Simulation summary

With PBE0-D3(BJ)//ωB97X-D3(BJ), we obtain for the gas-phase reaction MoH2Cp2 + Si(OCH3)(OSiH3)3 → MoH(CH3O)Cp2 + SiH(OSiH3)3 (second reactant: a molecular model of a methoxy group; surface modeled: silica) (remark: not checked against measurements) a reaction enthalpy ΔHr (298 K) of 138.4 kJ/mol.
Calculations on the gas-phase protolysis SiF4 + H2O2 → SiF3OOH + HF with r2SCAN-D4//ωB97X-D3(BJ) yield a reaction enthalpy ΔHr (298 K) of 51.8 kJ/mol.